Computed values

According to r2SCAN, a neutral vacancy on the O sublattice in monoclinic Nb6O in #12 (Nb-rich limit, 28-atom supercell) has a defect formation energy of 0.37 eV. According to MS-PBEl, orthorhombic Hf4C3O in #65 has a density of states within about 0.4 eV of the Fermi level of 0.220 states/eV per atom. According to r2SCAN, orthorhombic Ti2AgAl3 in #65 has a volume of 16.0 Å³/atom. At the HSE06 level, a (10-10) slab of rhombohedral GaBiTe2 in #166 (6.3 Å thick film) shows a calculated band gap of 0.00 eV. According to r2SCAN, Cu4Zn3 in R-3 has a density of states within about 0.4 eV of the Fermi level of 0.266 states/eV per atom. At the HSE06 level, a neutral vacancy on the Co sublattice in rhombohedral Ag3CuCo2Sn2 in #166 (32-atom simulation cell) (remark: doubtful) shows a net spin moment of the cell of 13.1 μB. According to WC, a neutral Y vacancy in Y2RuCoSi2 in P-4m2 (24-atom cell, from the pure elements) (remark: doubtful: it includes the strain energy of another functional's geometry) has a defect formation energy of 3.80 eV. According to HSE06, a (100) slab of orthorhombic MgCd2SSe2 in #36 (6.3 Å thick film) has a calculated smallest direct gap of 3.179 eV. According to LDA, a (110) slab of tetragonal NbRu2RhAl2 in #99 (8.6 Å thick film) has a density of states within about 0.2 eV of the Fermi level of 0.604 states/eV per atom. According to mBEEF, monoclinic ordered Ge0.75Si0.25C in #8 (remark: doubtful: it includes the strain energy of another functional's geometry) has an energy of formation of 0.67 eV/atom. At the PBEsol level, a (11-20) slab of trigonal CoNi4Cu3 in #156 (6.2 Å thick film) shows a surface energy of 2.43 J/m2. According to PET-OMat-S (machine-learned potential), tetragonal Ti2RuAu in #123 has a lowest optical phonon at the zone centre (negative if imaginary) of 80.82 cm⁻¹.